Simulation summary

At the DFT (r2SCAN) level, trigonal Zr2C [P-3m1] shows an EFG asymmetry parameter η at the Zr site of 0.00 and an EFG asymmetry parameter η at the C site of 0.00.